bare Ru(10$\bar{1}$0) surface, reaction C5H14NSi* → CH2* + C4H12NSi* at a full inhibitor layer of (dimethylamino)trimethylsilane (bound by SiMe3(NMe2) → SiC5H14N* + ½ H2; 2.2 per nm²), 0.92 nm² surface unit cell
functional: transition-state theory on rev-vdW-DF2//r²SCAN+rVV10
remark: r2SCAN+rVV10 missed its lab check on layers' densities and losses; faster ways of decomposing weren't searched; its electronic state is in doubt; r2SCAN+rVV10's magnetism here may be an artefact; the product can fall back, so it assumes a further step that takes 1 s; the products may lie far above their lowest places; with estimated vibrations
log10 of the net rate per site in s⁻¹, ignoring competing reactions (150 °C): 3.1
log10 of the net rate per site in s⁻¹, ignoring competing reactions (250 °C): 2.3
log10 of the net rate per site in s⁻¹, ignoring competing reactions (350 °C): 1.8
log10 of the net rate per site in s⁻¹, ignoring competing reactions (450 °C): 1.4

a-HfO$_2$ with an OH site density of 6.7 sites/nm², reaction O-H* + LaCp3 → O-La(C5H5)2* + CpH (LaCp3 = tris(cyclopentadienyl)lanthanum) at a full inhibitor layer of aniline (bound by aniline + OH* → C6H6N* + H2O; 4.2 per nm²), 1.19 nm² surface unit cell
functional: ωB97M-V//r²SCAN+rVV10
remark: not checked against measurements; a surface atom is drawn up, over an unknown barrier; one patch of a glass that a learned potential made
reaction energy (from the separated reactants to the adsorbed products): 1.10 eV
reaction energy (from the separated reactants to the separated products): 1.55 eV

amorphous Si$_3$N$_4$ surface with 4.3 NH$_2$ nm⁻² and 4.3 NH nm⁻², bis(ethylcyclopentadienyl)ruthenium adsorbed on a full inhibitor layer of pinacolborane (bound by HBpin + H* → BC6H12O2* + H2; 1.7 per nm²), less one molecule per cell,, 1.16 nm² surface unit cell
functional: r²SCAN+rVV10
remark: not checked against measurements; one patch of a glass that a learned potential made; the slab has a lower form
molecular adsorption energy (negative if bound): -1.12 eV

bare TiN(100) slab, full inhibitor layer of phenylphosphonic acid (bound by PhPO3H2 → PC6H6O3* + ½ H2), inhibitor coverage 4.5 nm⁻² (molecules), 1.78 nm² cell
functional: r²SCAN+rVV10
remark: this method missed its lab check on layers' densities and losses; its electronic state is in doubt
mean reaction energy per molecule: -3.49 eV

bare Cu(111) surface, reaction CoCp(CO)2 → Co(C5H5)(CO)* + CO* (CoCp(CO)2 = dicarbonyl(cyclopentadienyl)cobalt) at a full inhibitor layer of aniline (bound by aniline → C6H6N* + ½ H2; 5.4 per nm²), less one molecule per cell,, supercell area 1.48 nm², p$_{gas}$ = 10 Pa
functional: transition-state theory on rev-vdW-DF2//r²SCAN+rVV10
remark: not checked against measurements; from a constrained structure, not a true saddle; the top may be a constrained point on the way into the layer; with estimated vibrations
log10 of the rate constant of the reaction from the adsorbed state in s⁻¹ (250 °C): -13.4

amorphous TiO2 with 4.1 OH per nm², carrying the product of O-H* + Mo(MeCp)(CO)2(NO) → O-Mo(CO)2(NO)* + MeCpH, reaction Mo(CO)2(NO)* + H2 → MoH(CO)2(NO)* + H* (with that H on an atom that held the fragment), 1.46 nm² surface unit cell
functional: r²SCAN+rVV10
remark: one patch of a glass that a learned potential made
H-O distance at the transition state (a bond that the reaction forms): 1.23 Å
Mo-H distance at the transition state (a bond that the reaction forms): 1.98 Å
H-H distance at the transition state (a bond that the reaction breaks): 1.04 Å
lower bound on the transition state's imaginary frequency: 980 cm-1
zero-point correction to the transition-state energy (relative to the separated reactants): 0.09 eV

bare W(110) surface, H2 adsorbed on a full inhibitor layer of (dimethylamino)trimethylsilane (bound by SiMe3(NMe2) → SiC5H14N* + ½ H2; 2.0 per nm²), supercell area 1.48 nm², p$_{gas}$ = 10 Pa
functional: transition-state theory on optB88-vdW//r²SCAN+rVV10
remark: r2SCAN+rVV10 missed its lab check on layers' densities and losses
log10 of the equilibrium fractional coverage by the intact molecule, ignoring reactions (250 °C): -6.6

hydroxylated wurtzite ZnO(0001), with 5.6 bridging OH per nm², reaction MoCl5 → MoCl3* + Cl* + Cl* (in which further bonds part too), 1.08 nm² cell
functional: HSE06-D3(BJ)//r²SCAN+rVV10
remark: r2SCAN+rVV10 missed its lab check on barriers; a lower path may exist; other bonds change too; the polar slab has an unscreened field
transition-state energy (relative to the separated reactants): -4.70 eV

disordered RuO$_2$ layer on Ru(0001), with 3.8 OH per nm² (a model of ruthenium's native oxide), full inhibitor layer of pyridine (bound by pyridine → pyridine*), inhibitor coverage 1.9 nm⁻² (molecules), 1.57 nm² cell
functional: r²SCAN+rVV10
remark: this method missed its lab check on layers' densities and losses; one more molecule would fit; one patch of a glass that a learned potential made
mean reaction energy per molecule: -1.57 eV

amorphous Si$_2$N$_2$O (1.7 NH$_2$/nm², 3.4 OH/nm², 3.4 NH/nm²), reaction O-H* + Hf(MeCp)2Me(OMe) → O-Hf(MeCp)2(OMe)* + CH4 (Hf(MeCp)2Me(OMe) = methoxo(methyl)bis(methylcyclopentadienyl)hafnium), supercell area 1.18 nm², p$_{gas}$ = 10 Pa
functional: transition-state theory on r²SCAN+rVV10
remark: this method missed its lab check on sticking probabilities; its edge-sharing tetrahedra may be unusually reactive; one patch of a glass that a learned potential made; the slab has a lower form; with estimated vibrations
log10 of the net rate per site in s⁻¹, ignoring competing reactions (150 °C): -1.5
log10 of the net rate per site in s⁻¹, ignoring competing reactions (250 °C): -2.1
log10 of the net rate per site in s⁻¹, ignoring competing reactions (350 °C): -2.5
log10 of the net rate per site in s⁻¹, ignoring competing reactions (450 °C): -2.7

α-cristobalite SiO2(101) with 4.9 single silanols per nm², reaction O-H* + HfCl4 → O-HfCl3* + HCl at a full inhibitor layer of (dimethylamino)trimethylsilane (bound by SiMe3(NMe2) + H* → SiC3H9* + C2H7N; 2.5 per nm²), less one molecule per cell,, 1.63 nm² cell, gas at 10 Pa
functional: transition-state theory on ωB97M-V//r²SCAN+rVV10
remark: not checked against measurements; from a constrained structure, not a true saddle; with estimated vibrations
Arrhenius activation energy of the reaction from the adsorbed state (250 °C): 0.60 eV
log10 of the rate constant of the reaction from the adsorbed state in s⁻¹ (250 °C): 7.3
log10 of the reaction probability per collision (250 °C): 0.0

a-Al$_2$O$_3$ with an OH site density of 7.2 sites/nm², reaction O-H* + InCp → O-In* + CpH (InCp = (cyclopentadienyl)indium) at a full inhibitor layer of (dimethylamino)trimethylsilane (bound by SiMe3(NMe2) + H* → SiC3H9* + C2H7N; 2.7 per nm²), less one molecule per cell,, 1.11 nm² surface unit cell
functional: r²SCAN+rVV10
remark: one patch of a glass that a learned potential made; the slab has a lower form
reacting H-C distance at the transition state: 1.39 Å
reacting In-O distance at the transition state: 3.08 Å
reacting O-H distance at the transition state: 1.31 Å
reacting In-C distance at the transition state (shortest of 5): 2.74 Å
reacting In-C distance at the transition state (longest of 5): 3.13 Å

bare TaN(100), cubic phase, distorted, reaction EtOH → OEt* + H* (by O-H scission, with the H going to the surface's N; EtOH = ethanol), 1.54 nm² surface unit cell
functional: optB88-vdW//r²SCAN+rVV10
remark: not checked against measurements; a structure isn't fully relaxed; its electronic state is in doubt; the ideal slab's distortion is peculiar to this cell
reaction energy (from the separated reactants to the adsorbed products): -1.76 eV

a-MoO$_3$ surface (4.1 OH nm⁻²) representing the native oxide of molybdenum, reaction [C5H4N]H* + Hf(NMe2)4 → [C5H4N]Hf(NMe2)3* + HNMe2 (Hf(NMe2)4 = tetrakis(dimethylamido)hafnium) at a full inhibitor layer of pyridine (bound by pyridine → C5H4N* + H*; 2.0 per nm²), 1.46 nm² surface unit cell
functional: r²SCAN+rVV10
remark: not checked against measurements; from a constrained structure, not a true saddle; its electronic state is in doubt; one patch of a glass that a learned potential made
transition-state energy (relative to the separated reactants): -0.94 eV
activation barrier (from the adsorbed state): 0.10 eV

bare Mo(110) surface, reaction MoO2Cl2 → MoO2Cl* + Cl* at a full inhibitor layer of hexanethiol (bound by HexSH → C6H13S* + ½ H2; 5.9 per nm²), less one molecule per cell,, supercell area 1.54 nm², p$_{gas}$ = 10 Pa
functional: transition-state theory on r²SCAN+rVV10
remark: not checked against measurements; from a constrained structure, not a true saddle; the adsorbed precursor is ionized, so this holds only at about one per cell; the inhibitors move aside, over an unknown barrier; the rate leaves out the wait in a deeper state, so may be far too fast; the reference layer relaxed to a lower form; the top may be a constrained point on the way into the layer; with estimated vibrations
log10 of the prefactor of the reaction from the adsorbed state in s⁻¹ (400 °C): 12.2
log10 of the rate constant of the reaction from the adsorbed state in s⁻¹ (400 °C): 6.5

AlN(0001) with 0.75 ML NH$_2$ + 0.25 ML NH$_3$ on the surface Al atoms, reaction N-H* + Si(nPr)(OMe)3 → N-Si(nPr)(OMe)2* + MeOH (Si(nPr)(OMe)3 = trimethoxy(propyl)silane), 1.00 nm² surface unit cell
functional: ωB97M-V//r²SCAN+rVV10
remark: r2SCAN+rVV10 missed its lab check on barriers; a higher saddle may lie on the way; an unconfirmed saddle; the polar slab has an unscreened field
activation barrier (from the adsorbed state): 2.13 eV
transition-state energy (relative to the separated reactants): 1.22 eV